DFT results

- In-Zn-O in the amorphous phase (In:Zn at. ratio 5:1), In atom (bonded to 6 O at 2.10 to 2.22 Å), quenched structure 3, no defects: r²SCAN (remark: such values missed their lab check, which had only other elements; a learned potential made the glass) ¹¹⁵In nuclear quadrupole coupling constant (C_Q) -148 MHz, asymmetry ηQ of the quadrupole coupling tensor 0.23
- In-Zn-O in the amorphous phase (In:Zn at. ratio 2:1), In atom (neighbours O at 2.01, 2.07, 2.12, 2.17 and 2.40 Å; nearest metal In at 2.93 Å; 2.29 Å from the defect) at an O vacancy (charge +2; the missing O was bonded to 3 In; nearest metals In at 2.3 Å, In at 2.3 Å, In at 2.4 Å, Zn at 3.1 Å and In at 3.6 Å): r²SCAN (remark: such values missed their lab check, which had only other elements; a learned potential made the glass) ¹¹⁵In nuclear quadrupole coupling constant (C_Q) -339 MHz, asymmetry ηQ of the quadrupole coupling tensor 0.09
- amorphous In-Ga oxide (In:Ga = 2:1), In atom (bonded to 5 O at 2.06 to 2.25 Å), defect-free, quenched sample 8: HSE06 on r2SCAN geometries (remark: such values missed their lab check, which had only other elements; a learned potential made the glass) ¹¹⁵In nuclear quadrupole coupling constant (C_Q) 226 MHz
- In-Ga-O in the amorphous phase (In:Ga at. ratio 1:2), In atom (neighbours O at 2.03, 2.14, 2.16, 2.16, 2.20 and 2.34 Å; nearest metal Ga at 2.99 Å; 3.33 Å from the defect) at interstitial H (charge +1; as a hydroxyl; nearest metals Ga at 2.6 Å, Ga at 2.6 Å, Ga at 2.7 Å, Ga at 3.1 Å and In at 3.3 Å): HSE06 on r2SCAN geometries (remark: such values missed their lab check, which had only other elements; a learned potential made the glass; includes a lasting rearrangement of the glass) ¹¹⁵In nuclear quadrupole coupling constant (C_Q) 220 MHz, asymmetry ηQ of the quadrupole coupling tensor 0.77
- In-Ga-O in the amorphous phase (In:Ga at. ratio 1:1), In atom (bonded to 6 O; 3.00 Å from the defect) at an O vacancy holding one H (charge -1; as H on metal; the missing O was bonded to 1 In and 2 Ga; nearest metals Ga at 1.6 Å, Ga at 1.6 Å, In at 2.3 Å, In at 3.4 Å and Ga at 3.6 Å): HSE06 on r2SCAN geometries (remark: such values missed their lab check, which had only other elements; a learned potential made the glass; metals trap two of the electrons, and in HSE06 such forms are almost never as stable as charge +1) ¹¹⁵In nuclear quadrupole coupling constant (C_Q) -248 MHz
- amorphous In-Ga-Zn oxide (In:Ga:Zn = 5:1:6), In atom (bonded to 6 O; 2.72 Å from the defect) at interstitial H (charge -1; as a hydroxyl; nearest metals Zn at 2.4 Å, Zn at 2.4 Å, Zn at 2.4 Å, Ga at 2.6 Å and In at 2.7 Å): r²SCAN (remark: such values missed their lab check, which had only other elements; a learned potential made the glass; it may ionize in a larger cell; metals trap two of the electrons, and in HSE06 such forms are almost never as stable as charge +1; includes a lasting rearrangement of the glass; the sign means little, as η is near 1) ¹¹⁵In nuclear quadrupole coupling constant (C_Q) -167 MHz, asymmetry ηQ of the quadrupole coupling tensor 0.95
- amorphous In-Ga-Zn oxide (In:Ga:Zn = 3:2:1), In atom (bonded to 6 O at 2.11 to 2.52 Å), defect-free, quenched sample 3: HSE06 on r2SCAN geometries (remark: such values missed their lab check, which had only other elements; a learned potential made the glass) ¹¹⁵In nuclear quadrupole coupling constant (C_Q) 206 MHz
- amorphous In-Ga-Zn oxide (In:Ga:Zn = 4:1:1), In atom (bonded to 5 O; 3.46 Å from the defect) at interstitial H (charge -1; as H on metal; nearest metals Zn at 1.6 Å, In at 2.4 Å, Ga at 2.9 Å, In at 3.0 Å and In at 3.0 Å): r²SCAN (remark: such values missed their lab check, which had only other elements; a learned potential made the glass; usually not the lowest form at this charge) ¹¹⁵In nuclear quadrupole coupling constant (C_Q) -211 MHz, asymmetry ηQ of the quadrupole coupling tensor 0.71